{"compound": "W2MoTe2S2Se2", "system": "free-standing 2D crystal", "method": "Stillinger-Weber (force field)", "enthalpy of mixing from the two-dimensional end members W2MoS4Se2 and W2MoTe4Se2 of the same structure type [meV atom⁻¹]": 34.65}